Computed values

cubic InS (space group Fm-3m) by GGA-PBEsol => theoretical electronic band gap 0.00 eV; vs lab value: InS (orthorhombic, Pnnm): band gap 1.9 eV
tetragonal BaMg<sub>2</sub>AuCd (space group I4mm) by HSEsol+SOC => theoretical electronic band gap 0.00 eV
tetragonal TaPd (space group P4/nmm) by MVS => theoretical electronic band gap 0.00 eV
monoclinic Ba<sub>3</sub>Ca<sub>3</sub>S<sub>5</sub> (space group C2/m), 2 + 2 superlattice by r2SCAN meta-GGA => theoretical electronic band gap 0.00 eV